DFT results

Task: estimate the rev-vdW-DF2 result for Pt_2 cluster on the clean GaN(10-10) surface (unreacted with the surface) (remark: the same calculation in r2SCAN+rVV10 missed its lab check).
Answer: energy of the heaped or upright form less the flat-lying form 1.66 eV

Task: estimate the transition-state theory on r2SCAN+rVV10 result for pyrrole adsorbed on a-SiO2 slab with 4.1 surface OH per nm² (1.45 nm² cell) (remark: not checked against measurements; one patch of a glass that a learned potential made; the reference surface relaxed to a lower form; the slab has a lower form).
Answer: Arrhenius activation energy of molecular desorption at 250 °C 0.79 eV, log10 of the prefactor of molecular desorption in s⁻¹ at 250 °C 16.2, lg(k_des/s⁻¹), molecular desorption, T = 150 °C 6.8, lg(k_des/s⁻¹), molecular desorption, T = 250 °C 8.6, lg(k_des/s⁻¹), molecular desorption, T = 350 °C 9.8 and lg(k_des/s⁻¹), molecular desorption, T = 450 °C 10.7

Q: What does r2SCAN give for a Zn atom (bonded to 4 O; 2.78 Å from the defect) at an O vacancy holding two H (charge 0; as two H on metals; the missing O was bonded to 2 Ga and 1 Zn; nearest metals Zn at 1.8 Å, Ga at 2.0 Å, Ga at 2.2 Å, In at 3.6 Å and Zn at 3.7 Å) in InGaZnO4 quenched into the amorphous state at 270 K ps⁻¹ (remark: not checked against measurements; a learned potential made the glass; includes a lasting rearrangement of the glass; with the core hole its sign may differ)?
A: The initial-state Zn 1s core-level binding energy shift relative to the Zn average in the defect-free film is -0.10 eV and the initial-state Zn 1s core-level binding energy shift relative to the same atom in the defect-free structure is -0.48 eV.

Task: estimate the B3LYP-D4/C-PCM result for the first transition state in the aqueous cleavage of the Si-O bond of Si(OH)3-OH by NH3 (3 further explicit waters, etchant at 1 mol/L, associative path; at this point: Si-N forms).
Answer: Si(central)–O(leaving) bond length 1.679 Å, absolute value of the imaginary frequency 140 cm⁻¹, bond-forming Si–N distance 2.493 Å and attack angle relative to the bond to the leaving group 175 deg

Task: estimate the r2SCAN+rVV10 result for Fe adatom on a free-standing 1T-HfSe2 monolayer containing a single top-layer Se vacancy (where it lands from above, in a periodic sheet of 47 atoms).
Answer: highest occupied level relative to vacuum on the atom side -5.01 eV and E_LUMO − E_vac (atom side) -4.77 eV

Q: What does HISS give for a Si vacancy near the SiO2/Si0.75Ge0.25(001) interface (Si0.75Ge0.25 strained to Si) (2.0 Å into the Si0.75Ge0.25 from interface 2, at a site bonded to 4 Si) (remark: one site in one model; a nearby site is lower; a lower state of another sort isn't counted; the defect moves or rebonds away from this site; includes a wider rearrangement of the stack; the carrier is trapped on other atoms nearby; not converged with the cell's size; the same calculation in HSE06 missed its lab check)?
A: The effective correlation energy U for defect charge q = +1 is -1.13 eV and the effective correlation energy U for defect charge q = 0 is 2.79 eV.

Task: estimate the r2SCAN-D4//ωB97X-D3(BJ) result for cleavage of the GeO–Cl bond in gas-phase GeOCl (remark: not checked against measurements).
Answer: bond dissociation energy at 0 K 1.70 eV

Task: estimate the r2SCAN result for an O atom (bonded to 2 In and 1 Ga; 2.80 Å from the defect) at interstitial H (charge -1; as H on metal; nearest metals In at 1.9 Å, In at 2.3 Å, In at 2.9 Å, Ga at 3.1 Å and Ga at 3.4 Å) in amorphous In-Ga-Zn oxide (In:Ga:Zn = 10:1:1) (remark: not checked against measurements; a learned potential made the glass; usually not the lowest form at this charge; without the cell's charged background, about 0.2 eV higher per unit of positive charge; with the core hole its sign may differ).
Answer: initial-state O 1s core-level binding energy shift relative to the O average in the defect-free film -0.21 eV and initial-state O 1s core-level binding energy shift relative to the same atom in the defect-free structure -0.11 eV

Q: What does transition-state theory on rev-vdW-DF2//r2SCAN+rVV10 give for the reaction O-MoF5* + H2O → O-MoF4(OH)* + HF (co-reactant's ligand exchange; following O-H* + MoF6 → O-MoF5* + HF; the grafted Mo is bonded to two O of the surface) on hydroxylated monoclinic HfO2(-111), with 2.3 terminal OH and 2.3 bridging OH per nm² (1.31 nm² cell) (remark: r2SCAN+rVV10 missed its lab check on barriers; a higher saddle may lie on the way; the barrier may be largely the molecule's release from another site; the reference surface relaxed to a lower form)?
A: The base-10 logarithm of the per-site rate (s⁻¹, per free site) of barrier crossing from the gas at 1 Torr and 300 °C is -3.0, the base-10 logarithm of the per-site rate (s⁻¹, per free site) of barrier crossing from the gas at 1 Torr and 400 °C is -2.3, the log10 of the rate constant in s⁻¹ from the adsorbed state at 100 °C is -11.0, the log10 of the rate constant in s⁻¹ from the adsorbed state at 200 °C is -6.0, the log10 of the rate constant in s⁻¹ from the adsorbed state at 300 °C is -2.7 and the log10 of the rate constant in s⁻¹ from the adsorbed state at 400 °C is -0.4.

Task: estimate the PBE0-D3(BJ) result for the gas-phase reaction [InF3]2 → 2 InF3.
Answer: dissociation enthalpy ΔH at 298 K 187.6 kJ/mol and reaction entropy ΔS_r (298 K, 1 bar) 166 J/(mol K)

Task: estimate the rev-vdW-DF2 result for CH3C(CH)N(ads) on Mo(111).
Answer: minimum bond length from adsorbed-species carbon to surface molybdenum 2.24 Å, minimum bond length from adsorbed-species nitrogen to surface molybdenum 2.13 Å, C-H bond length of the adsorbed species 1.10 Å, maximum C-C bond length within the adsorbate 1.50 Å and C-N bond length of the adsorbed species 1.40 Å

Task: estimate the PBE0-D3(BJ)//ωB97X-D3(BJ) result for the gas-phase reaction Al(CH3CH(CH3)O)(CH3)2 + cyclo[CH2SiH2CH2SiH2] → Al(CH2SiH2CH2SiH2OCH(CH3)2)(CH3)2 (second reactant: a molecular model of a carbosilane ring of two Si; surface modeled: a low-k organosilicate) (remark: not checked against measurements; the new group bends back onto the metal, which a surface may not allow; the bond is only partly broken in the product).
Answer: 298 K reaction enthalpy -125.7 kJ/mol

Task: estimate the r2SCAN+rVV10 result for an adsorbed Ir monomer on Cu(100) stretched biaxially by 3% (remark: this method missed its lab check on metal adatoms).
Answer: E_b of the adatom relative to the free atom (negative = bound) -5.148 eV

Task: estimate the rev-vdW-DF2 result for SiClF* dissociation to SiCl* + F* on Si-terminated RhSi(011), a MnP-type structure indexed with b < a < c (remark: this method missed its lab check).
Answer: E_a from the adsorbed reactant 0.45 eV

Task: estimate the HSE06-D3(BJ)//r2SCAN+rVV10 result for the reaction O-H* + HfCl4 → O-HfCl3* + HCl at a full inhibitor layer of bis(dimethylamino)dimethylsilane (bound by SiMe2(NMe2)2 + H* → SiC4H12N* + C2H7N; 3.1 per nm²), less one molecule per cell, on a-Ta2O5 slab with 4.7 surface OH per nm² (1.27 nm² cell) (remark: not checked against measurements; one patch of a glass that a learned potential made; other bonds change too; the slab has a lower form).
Answer: ΔE_TS (vs. separated reactants) -0.37 eV, increase in TS energy caused by the inhibitor, relative to the uninhibited surface, each at its best site 1.18 eV and ΔE_rxn (separated reactants → separated products) -0.40 eV

Task: estimate the HSE06-D3//r2SCAN+rVV10 result for BF3/Si(111):CH3, with each top-layer Si bonded to a single CH3 (coverage 0.87 per nm², reacted: split into BCH3F2 (with CH3 from the surface, unbound) and F (on Si), 1 B-F bond opened) (remark: not checked against measurements; other products may be lower).
Answer: reactive chemisorption energy, gas-phase reference (negative = exothermic) -0.27 eV

Task: estimate the harmonic transition-state theory on RPBE//rev-vdW-DF2 result for the reaction Ru(cymene)(chd)* → Ru(cymene)* + chd* on Ru(10-15) (chd: 1,3-cyclohexadiene, cymene: p-cymene).
Answer: lg(k_fwd/s⁻¹) at 200 °C 10.9, lg(k_fwd/s⁻¹) at 300 °C 11.4, lg(k_fwd/s⁻¹) at 400 °C 11.7, log10 of the site-normalized backward rate constant in s⁻¹ at unit coverages, 300 °C 2.7 and log10 of the reaction probability per incident gas molecule at 300 °C 0.0

Task: estimate the rev-vdW-DF2//r2SCAN+rVV10 result for the reaction N-H* + SiMe3(NMe2) → N-SiMe3* + HNMe2 (first ligand exchange) on amorphous Si3N4 with 4.3 NH2 and 4.3 NH per nm² (1.16 nm² cell) (remark: r2SCAN+rVV10 missed its lab check on barriers; its edge-sharing tetrahedra may be unusually reactive; one patch of a glass that a learned potential made).
Answer: activation barrier relative to the adsorbed state 1.29 eV, relative energy of the transition state (zero = separated reactants) 0.69 eV, reverse activation barrier measured from the adsorbed final state 1.47 eV and overall energy barrier including desorption (largest rise from any state to a later one) 1.29 eV

Q: What does HSE06 on r2SCAN geometries give for a Zn atom (bonded to 4 O at 1.89 to 2.02 Å) in amorphous indium gallium zinc oxide with an atomic ratio of In:Ga:Zn = 3:1:2 (defect-free, quenched sample 2) (remark: such values missed their lab check; a learned potential made the glass)?
A: The electric quadrupole interaction constant C_Q(⁶⁷Zn) is 18.0 MHz.

Q: What does DD-r2SCAN give for a P-on-O substitution (P_O) in α-Al2O3 (net spin 1 μB at charge +2 and 0 μB at charge +1, in a metastable form at charge +1) (remark: one charge is never the lowest (negative U); such values missed their lab check)?
A: The vertical transition energy for radiative electron capture, initial charge state +2 is 4.64 eV, the E_opt (vertical), electron photoionization to the conduction band from charge +1 is 7.79 eV, the vertical emission energy for radiative hole capture at charge state +1 is 2.36 eV and the vertical optical transition energy for hole ionization at q = +2 is 5.51 eV.

Q: What does ωB97M-V/C-PCM//B3LYP-D4 give for Ge–Ge bond cleavage in the SiGe cluster model Ge(SiH3)2(OH)-GeH3 by OH⁻ in aqueous solution (3 further explicit waters, etchant at 1 mol/L, associative path) (remark: this method missed its lab check)?
A: The reactant-complex free energy at 25 °C, referenced to the free reactants is 10.8 kJ/mol, the Gibbs free energy of the first transition state (Ge-O bond formation and H transfer) relative to the separated reactants at 25 °C is 28.4 kJ/mol, the G_rel of the 1st intermediate (adduct, T = 25 °C, referenced to separated reactants) is 29.3 kJ/mol, the G(TS2) − G(separated reactants) for the Ge–Ge bond-breaking step at 25 °C is 82.3 kJ/mol, the free energy of intermediate 2, with the bond cleaved and a new group on the centre, relative to the isolated reactants at 25 °C is 45.8 kJ/mol and the ΔG(separated reactants → H-transfer TS3) at 25 °C is 72.9 kJ/mol.

Task: estimate the HSE06 on r2SCAN+rVV10 geometries result for a free-standing (011) slab of monoclinic (P21/c) Hf0.5Zr0.5O2 with 8 cation layers (Hf and Zr in alternate planes, with 3 × (O replaced by NH) on each face per 38 Å² cell) (remark: not checked against measurements).
Answer: surface energy γ (mean of both faces, relative to the crystal and free NH3 and H2O at 0 K) 2.70 J/m^2, relative energy (references: monoclinic P21/c bulk, free NH3 and free H2O, 0 K) 792.6 meV per cation and ΔE_rxn of the bare slab with NH3, evolving H2O, per O exchanged for NH (negative if exothermic) 0.906 eV

Q: What does PBE0-D3(BJ)//ωB97X-D3(BJ) give for the dissociative attachment process e + TaF4(NH2) → F⁻ + TaF3(NH2) in the gas phase (remark: not checked against measurements)?
A: The thermochemical threshold at 0 K is 2.88 eV.

Task: estimate the r2SCAN result for the Σ = 3 asymmetrical [1-10] tilt boundary (110)/(114) in b.c.c. niobium.
Answer: largest interstitial site radius, taken to the nearest atomic centre rather than the atom's surface 2.03 Å